H loss from cyclo[CH2CH2CH2CH2CH2CH2CH2CH2]* to the surface, giving cyclo[CH2CH2CH2CH2CH2CH2CH2CH]* + H*, on Rh(211)
functional: harmonic transition-state theory on r²SCAN+rVV10//rev-vdW-DF2
remark: the same calculation in rev-vdW-DF2 missed its lab check on barriers; the slab's lower magnetic state isn't used
log₁₀ of the forward rate constant kf (s⁻¹) at 200 °C: 8.9
log₁₀ of the forward rate constant kf (s⁻¹) at 300 °C: 9.6
log₁₀ of the forward rate constant kf (s⁻¹) at 400 °C: 10.1
log10(k_rev/s⁻¹) at 300 °C, per site at unit coverages: 6.4
base-10 logarithm of the reactive sticking coefficient at 300 °C: 0.0

scandium-doped wurtzite AlN, 41.7% of cation sites, column-ordered along the c direction, no applied stress or strain, Al28Sc20N48 cell, mono-domain
functional: DFT (r2SCAN)
C11: 301 GPa
C12: 153 GPa
C13: 132 GPa
C33: 187 GPa
C44: 106 GPa

quartz (O2Si) [P3221, no. 154], As_Si-N_O, charge -1, spin 1/2, about C1 symmetry, nucleus: O with 1 Si at 1.60 Å and 1 As at 1.86 Å, 1.86 Å from the atom with the most spin
functional: hybrid DFT (HSE06)
remark: this charge is never the stable one
integrated p spin density inside the atomic PAW sphere: 0.164 electrons

Si28B6P4O75 glass (a borophosphosilicate with Si, B and P in the atomic proportions 14:3:2), one H2 molecule, in the ring of 5 Si, 1 B, 1 P and 7 O atoms forming one cell's bottleneck, centered 2.1 Å from the closest atom of the undeformed glass, with a closest contact of 2.38 Å between H and O
functional: rev-vdW-DF2 on r²SCAN+rVV10 geometries
remark: not checked against measurements; the glass is a bond-switching model
activation energy for permeation, from the gas phase to the top of the easiest path through the glass: 0.31 eV
activation energy for diffusion, from the most stable site to the top of the easiest path through the glass: 0.45 eV